r2SCAN run on TlFeHfS3 [Cmcm] finished: minimum Fe–S interatomic distance = 2.29 Å, minimum Hf–S interatomic distance = 2.58 Å, minimum Tl–S interatomic distance = 3.20 Å